Calculated properties

compound & symmetry & functional & result \\
\hline
strontium nickel phosphide (SrNi4P2) & Cmmm & DFT-r2SCAN & Ni–P nearest-neighbor distance 2.17 Å; Sr–P nearest-neighbor distance 3.24 Å \\
cerium rhenium boride (CeReB4) & Pbam & DFT-r2SCAN & B–B nearest-neighbor distance 1.71 Å; Re–B nearest-neighbor distance 2.32 Å; Ce–B nearest-neighbor distance 2.71 Å \\
magnesium hafnium indium carbide (MgHf4InC2) & P-6m2 & DFT-r2SCAN & Hf–C nearest-neighbor distance 2.26 Å; Hf–In nearest-neighbor distance 3.13 Å; Mg–Hf nearest-neighbor distance 3.28 Å \\
Rb2CsSb2Br9 & P-3m1 & r2SCAN+rVV10 & Sb–Br nearest-neighbor distance 2.66 Å; Rb–Br nearest-neighbor distance 3.83 Å; Cs–Br nearest-neighbor distance 3.89 Å \\
rubidium lead neptunium selenide (Rb3Pb2NpSe6) & C2/m & r2SCAN+rVV10 & Np–Se nearest-neighbor distance 2.82 Å; Pb–Se nearest-neighbor distance 3.03 Å; Rb–Se nearest-neighbor distance 3.38 Å \\
intermetallic Sr3IrSn3 & C2/m & DFT-r2SCAN & Ir–Sn nearest-neighbor distance 2.68 Å; Sn–Sn nearest-neighbor distance 2.95 Å; Sr–Sn nearest-neighbor distance 3.31 Å; Sr–Ir nearest-neighbor distance 3.33 Å \\
cesium americium iodide (CsAmI6) & R-3m & r2SCAN+rVV10 & Am–I nearest-neighbor distance 2.99 Å; Cs–I nearest-neighbor distance 3.94 Å \\
calcium scandium iridium phosphide (Ca2ScIr7P3) & Cm & DFT-r2SCAN & Ir–P nearest-neighbor distance 2.23 Å; Ca–P nearest-neighbor distance 2.75 Å; Sc–Ir nearest-neighbor distance 2.77 Å; Ir–Ir nearest-neighbor distance 2.78 Å \\
magnesium rhodium silicide (Mg2Rh5Si3) & Cmc2_1 & DFT-r2SCAN & Rh–Si nearest-neighbor distance 2.32 Å; Mg–Si nearest-neighbor distance 2.61 Å; Mg–Rh nearest-neighbor distance 2.68 Å \\
calcium cobalt nitride (Ca3CoN3) & P6_3/m & DFT-r2SCAN & Co–N nearest-neighbor distance 1.82 Å; Ca–N nearest-neighbor distance 2.42 Å \\
intermetallic MgTa4Ru5 & P4/mmm & DFT-r2SCAN & Ta–Ru nearest-neighbor distance 2.62 Å; Mg–Ru nearest-neighbor distance 2.80 Å \\
Ca3P2O8 & Amm2 & DFT-r2SCAN & P–O nearest-neighbor distance 1.51 Å; Ca–O nearest-neighbor distance 2.26 Å \\